{"compound": "Al4 Au1 Pt1 Sr2", "space_group": "Amm2, No. 38", "method": "r2SCAN", "free-carrier plasma energy without interband screening [eV]": 4.35, "lowest of the three principal unscreened plasma energies [eV]": 3.60, "lowest plasmon frequency [eV]": 12.87, "quasi-static Q_LSPR (−ε1/ε2) at 633 nm": 0.32, "opaque-surface solar absorptance α_sol [%]": 43, "fraction of daylight transmitted by a 10-nm-thick film [%]": 39}
{"compound": "La2Pt4SnSi3", "space_group": "P-4m2", "method": "r2SCAN", "free-carrier plasma energy without interband screening [eV]": 4.57, "lowest of the three principal unscreened plasma energies [eV]": 2.75, "lowest plasmon frequency [eV]": 15.55, "quasi-static Q_LSPR (−ε1/ε2) at 633 nm": 0.10, "opaque-surface solar absorptance α_sol [%]": 43, "fraction of daylight transmitted by a 10-nm-thick film [%]": 35}
{"compound": "Ir1 La2 Ni3", "space_group": "R3̄m, No. 166", "method": "r2SCAN", "free-carrier plasma energy without interband screening [eV]": 3.52, "lowest plasmon frequency [eV]": 12.83, "quasi-static Q_LSPR (−ε1/ε2) at 633 nm": 0.07, "opaque-surface solar absorptance α_sol [%]": 41, "fraction of daylight transmitted by a 10-nm-thick film [%]": 23, "hyperbolic bandwidth [eV]": 0.00}
{"compound": "Ag2Zn7", "space_group": "Cmcm", "method": "r2SCAN", "free-carrier plasma energy without interband screening [eV]": 7.30, "lowest of the three principal unscreened plasma energies [eV]": 6.62, "lowest plasmon frequency [eV]": 11.19, "quasi-static Q_LSPR (−ε1/ε2) at 633 nm": 0.30, "opaque-surface solar absorptance α_sol [%]": 26, "fraction of daylight transmitted by a 10-nm-thick film [%]": 12}
{"compound": "B2 Gd1 Rh3", "space_group": "P6/mmm, No. 191", "method": "r2SCAN", "free-carrier plasma energy without interband screening [eV]": 4.80, "lowest of the three principal unscreened plasma energies [eV]": 3.06, "lowest plasmon frequency [eV]": 13.01, "quasi-static Q_LSPR (−ε1/ε2) at 633 nm": 0.15, "opaque-surface solar absorptance α_sol [%]": 43, "fraction of daylight transmitted by a 10-nm-thick film [%]": 31}
{"compound": "Ag1 Ca2 Cu3 Sb4", "space_group": "P4̄m2, No. 115", "method": "r2SCAN", "free-carrier plasma energy without interband screening [eV]": 4.50, "lowest of the three principal unscreened plasma energies [eV]": 2.02, "lowest plasmon frequency [eV]": 13.50, "opaque-surface solar absorptance α_sol [%]": 48, "fraction of daylight transmitted by a 10-nm-thick film [%]": 27, "hyperbolic bandwidth [eV]": 0.66}
{"compound": "Bi1 Ca1 Hf1", "space_group": "P4/nmm, No. 129", "method": "r²SCAN+rVV10", "free-carrier plasma energy without interband screening [eV]": 2.76, "lowest of the three principal unscreened plasma energies [eV]": 0.74, "lowest plasmon frequency [eV]": 14.02, "interband absorption edge [eV]": 0.60, "quasi-static Q_LSPR (−ε1/ε2) at 633 nm": 0.00, "opaque-surface solar absorptance α_sol [%]": 56}
{"compound": "Pt1 Sc1 Si1", "space_group": "Pnma, No. 62", "method": "r2SCAN", "free-carrier plasma energy without interband screening [eV]": 3.89, "lowest of the three principal unscreened plasma energies [eV]": 3.12, "lowest plasmon frequency [eV]": 17.83, "opaque-surface solar absorptance α_sol [%]": 48, "fraction of daylight transmitted by a 10-nm-thick film [%]": 34, "hyperbolic bandwidth [eV]": 0.00}
{"compound": "Ag4 Ca5", "space_group": "C2/m, No. 12", "method": "r2SCAN", "free-carrier plasma energy without interband screening [eV]": 3.87, "lowest of the three principal unscreened plasma energies [eV]": 3.48, "lowest plasmon frequency [eV]": 9.07, "quasi-static Q_LSPR (−ε1/ε2) at 633 nm": 1.2, "opaque-surface solar absorptance α_sol [%]": 27, "fraction of daylight transmitted by a 10-nm-thick film [%]": 48}
{"compound": "F5 Ge1 Se2", "space_group": "C2/m, No. 12", "method": "r²SCAN+rVV10", "free-carrier plasma energy without interband screening [eV]": 1.71, "lowest of the three principal unscreened plasma energies [eV]": 0.08, "lowest plasmon frequency [eV]": 1.28, "interband absorption edge [eV]": 3.53, "photon-energy span of the clear window above the plasmon [eV]": 2.24, "opaque-surface solar absorptance α_sol [%]": 83}
{"compound": "SrCuAgSn2", "space_group": "I-4m2", "method": "r2SCAN", "free-carrier plasma energy without interband screening [eV]": 5.54, "lowest of the three principal unscreened plasma energies [eV]": 5.02, "lowest plasmon frequency [eV]": 12.03, "opaque-surface solar absorptance α_sol [%]": 45, "fraction of daylight transmitted by a 10-nm-thick film [%]": 34, "hyperbolic bandwidth [eV]": 0.00}
{"compound": "Ge1 N2 P1 Ti4", "space_group": "P6̄m2, No. 187", "method": "r2SCAN", "free-carrier plasma energy without interband screening [eV]": 4.01, "lowest of the three principal unscreened plasma energies [eV]": 2.75, "lowest plasmon frequency [eV]": 16.50, "quasi-static Q_LSPR (−ε1/ε2) at 633 nm": 0.07, "opaque-surface solar absorptance α_sol [%]": 41, "fraction of daylight transmitted by a 10-nm-thick film [%]": 22}